Simulation summary

formula & space group & case & method & remark & specific surface energy [J/m^2] \\
\hline
InAlN$_2$ (110) & I$\bar{4}$2d & 10.0-Å-thick slab & r2SCAN meta-GGA & doubtful: it includes the strain energy of another functional's geometry & 2.00 \\